Computed values

With DFT (r2SCAN), we obtain for Co at the fcc Rh Σ5 (310)[001] symmetric tilt GB (areal solute density 1/0.91 nm⁻²) (remark: not checked against measurements) an E(solute at its as-cleaved free-surface site) − E(solute on a substitutional site in bulk Rh) of -0.08 eV.
Calculations on Al at the Rh(111)/β-Si3N4(0001) coincidence interface (solute coverage 1 atom per 1.56 nm², 25:3 coincidence cell, 30° rotation, Si3N4 strained 2% and 2%) with DFT (r2SCAN) (remark: not checked against measurements; an idealized interface, with no sites tried inside the Si3N4; the host has moments that may be an artifact) yield a solute free-surface segregation energy, Rh fracture surface vs bulk Rh substitutional site (negative if favourable) of -0.31 eV.